DFT results

PtFeMn2 (space group I-4m2, No. 119)
functional: r2SCAN
DOS at the Fermi level (SOC included): 0.52 per eV per atom
E_coh (SOC): 4.38 eV/atom

HfMnRuIr (space group F-43m)
functional: r2SCAN
DOS at the Fermi level (SOC included): 0.90 per eV per atom
E_coh (SOC): 6.08 eV/atom

Bi4Pd6Sr (space group P-6m2, No. 187)
functional: r2SCAN
DOS at the Fermi level (SOC included): 0.49 per eV per atom

NbPd6Pt2 (space group C2/m)
functional: r2SCAN
DOS at the Fermi level (SOC included): 0.73 per eV per atom

ordered Tl2Te0.5Se2.5 (space group I4/m, No. 87)
functional: r2SCAN+rVV10
DOS at the Fermi level (SOC included): 0.53 per eV per atom

HfNb3Mn4 (space group P4/mmm)
functional: r2SCAN
DOS at the Fermi level (SOC included): 0.50 per eV per atom
E_coh (SOC): 4.74 eV/atom

Mg3ZrIr4 (space group Im-3m)
functional: r2SCAN
DOS at the Fermi level (SOC included): 0.29 per eV per atom
E_coh (SOC): 5.11 eV/atom

AuPdW (space group P4/nmm, No. 129)
functional: r2SCAN
DOS at the Fermi level (SOC included): 0.43 per eV per atom